Task: estimate the GGA-PBEsol result for a (100)-oriented Cu$_3$In surface (space group I4/mmm) (5.7 Å slab).
Answer: E$_{surf}$ 1.37 J/m^2

Task: estimate the PET-OMAD-S (machine-learned potential) result for the (100) surface of Ti5WGe2Si2 (space group Cmmm) (5.3 Å film).
Answer: E$_{surf}$ 2.02 J/m^2

Task: estimate the r2SCAN meta-GGA result for a (11$\bar{2}$0)-oriented Ba$_2$MgAu surface (space group R3m) (4.7 Å slab).
Answer: E$_{surf}$ 0.38 J/m^2

Q: What does GGA-PBEsol give for a (010)-oriented Sc$_7$Co$_2$S$_2$ surface (space group Imm2) (13.5 Å slab)?
A: The E$_{surf}$ is 1.98 J/m^2.

Q: What does BEEF-vdW give for a (10$\bar{1}$0)-oriented IrRhPd surface (space group P$\bar{3}$m1) (4.7 Å slab) (remark: doubtful: it includes the strain energy of another functional's geometry)?
A: The E$_{surf}$ is 2.14 J/m^2.

Task: estimate the r2SCAN meta-GGA result for a (101)-oriented TiRu$_5$Si$_4$ surface (space group P4/mmm) (5.8 Å slab).
Answer: E$_{surf}$ 2.71 J/m^2

Q: What does GGA-PBEsol give for a (10$\bar{1}$0)-oriented BaZrPd$_2$Sb$_2$ surface (space group P$\bar{3}$m1) (11.8 Å slab)?
A: The E$_{surf}$ is 1.13 J/m^2.

Q: What does r2SCAN meta-GGA give for the (10-10) surface of Pb2CdSe2Te (space group P-3m1) (11.1 Å film)?
A: The E$_{surf}$ is 0.36 J/m^2.

Q: What does MACE-MPA-0 (machine-learned potential) give for a (11$\bar{2}$0)-oriented ScTaN$_2$ surface (space group P6$_3$/mmc) (7.6 Å slab)?
A: The E$_{surf}$ is 2.48 J/m^2.

Q: What does r²SCAN+SOC give for a (10$\bar{1}$0)-oriented Hf$_3$PtAl$_3$Ge$_2$ surface (space group P$\bar{6}$2m) (5.9 Å slab) (remark: doubtful: it includes the strain energy of another functional's geometry)?
A: The E$_{surf}$ is 1.40 J/m^2.

Task: estimate the GGA-PBEsol result for a (010)-oriented Hf$_2$Nb$_2$CN$_2$ surface (space group Imm2) (11.1 Å slab).
Answer: E$_{surf}$ 1.88 J/m^2

Task: estimate the r2SCAN meta-GGA result for a (101)-oriented CaLa$_2$Pd$_2$ surface (space group P4/mbm) (12.7 Å slab).
Answer: E$_{surf}$ 0.98 J/m^2

Q: What does GGA-PBEsol give for a (100)-oriented Ni$_2$CuAl surface (space group I4/mmm) (3.7 Å slab)?
A: The E$_{surf}$ is 2.27 J/m^2.

Q: What does HSE06 hybrid DFT give for the (110) surface of Ta3NbMo2 (space group P4/mmm) (6.8 Å film) (remark: doubtful: it includes the strain energy of another functional's geometry)?
A: The E$_{surf}$ is 2.85 J/m^2.

Q: What does DFT-LDA give for a (010)-oriented MnFeB$_2$ surface (space group Amm2) (8.7 Å slab) (remark: doubtful: it includes the strain energy of another functional's geometry)?
A: The E$_{surf}$ is 3.87 J/m^2.

Task: estimate the r²SCAN+SOC result for a (100)-oriented PtAu$_3$In$_2$ surface (space group C2/m) (12.7 Å slab) (remark: doubtful: it includes the strain energy of another functional's geometry).
Answer: E$_{surf}$ 0.94 J/m^2

Task: estimate the MS-PBEl result for a (10$\bar{1}$0)-oriented cesium magnesium bromide surface (space group P6$_3$/mmc) (19.6 Å slab).
Answer: E$_{surf}$ 0.07 J/m^2

Q: What does r²SCAN+SOC give for a (11$\bar{2}$0)-oriented LaPtPdIn surface (space group R3m) (9.2 Å slab)?
A: The E$_{surf}$ is 1.14 J/m^2.

Task: estimate the MACE-MPA-0 (machine-learned potential) result for a (010)-oriented V$_4$Ni$_2$P$_3$ surface (space group Amm2) (5.2 Å slab).
Answer: E$_{surf}$ 1.87 J/m^2

Q: What does r2SCAN meta-GGA give for a (101)-oriented HfTaC$_2$ surface (space group P4/nmm) (9.0 Å slab)?
A: The E$_{surf}$ is 3.88 J/m^2.

Task: estimate the PET-MAD-S 1.6 (machine-learned potential) result for a (001)-oriented MgPd$_2$As surface (space group Pnma) (14.0 Å slab).
Answer: E$_{surf}$ 1.02 J/m^2

Task: estimate the HSE06 hybrid DFT result for a (100)-oriented FrNa$_2$AsS$_4$ surface (space group I$\bar{4}$2m) (7.2 Å slab).
Answer: E$_{surf}$ 0.21 J/m^2

Task: estimate the HSE06 hybrid DFT result for the (11-20) surface of Pb2CdTe3 (space group P-3m1) (11.1 Å film).
Answer: E$_{surf}$ 0.26 J/m^2

Q: What does r2SCAN meta-GGA give for the (111) surface of Cs2ThCl6 (space group Fm-3m) (12.3 Å film)?
A: The E$_{surf}$ is 0.06 J/m^2.